Calculated properties

crystal & symmetry & case & functional & remark & result \\
\hline
HfZrO4 & Pc & La on Hf's site next to Si on Hf's site, polar orthorhombic phase, Hf and Zr in alternate (001) planes, charge 0, spin 1/2, about C1 symmetry, nucleus: Zr with 7 O at 2.06 to 2.33 Å, 2.17 Å from the atom with the most spin & DD-PBE0 on HSE06 geometries & a lower, rearranged state exists & ⁹¹Zr nuclear quadrupole coupling constant (NQCC) 34.2 MHz; local spin population from Voronoi analysis 0.003 electrons \\
baddeleyite (ZrO2) & - & aluminum dopant on a zirconium site complexed with a carbon dopant on an oxygen site, charge 0, spin 1/2, on the O site with 3 Zr at a mean 2.09 Å, about C1 symmetry, nucleus: Zr with 7 O at 2.03 to 2.34 Å, 3.31 Å from the atom with the most spin & PBEsol on HSE06 geometries & this charge is never the stable one & ⁹¹Zr nuclear quadrupole coupling constant (NQCC) 28.9 MHz; local spin population from Voronoi analysis 0.015 electrons \\
zircon (ZrSiO4) & - & fluorine dopant on an oxygen site, charge 0, spin 1/2, about Cs symmetry, nucleus: Zr with 8 O at 2.12 to 2.31 Å, 3.63 Å from the atom with the most spin & DD-PBE0 on HSE06 geometries & not checked against measurements; this charge is never the stable one & ⁹¹Zr nuclear quadrupole coupling constant (NQCC) -22.9 MHz \\
monoclinic HfO2 & - & tin dopant on a hafnium site complexed with a zirconium dopant on a hafnium site, charge -1, spin 1/2, about C1 symmetry, nucleus: Zr with 7 O at 2.02 to 2.27 Å, part of the defect, 3.87 Å from the atom with the most spin & r²SCAN on HSE06 geometries & this charge is never the stable one & ⁹¹Zr nuclear quadrupole coupling constant (NQCC) -26.6 MHz; local spin population from Voronoi analysis 0.021 electrons \\